interstitial C at the asymmetric 52.2° grain boundary (3 -4 0)/(2 -11 10) (Σ75) in bcc W (site ranked 70 of 135 from the most stable by a learned potential, 0.66 solute atoms per nm²) was studied in DFT-PBEsol (remark: not checked against measurements), where its segregation energy vs. lowest-energy bulk site in W (E_seg < 0: bound) equals -1.50 eV.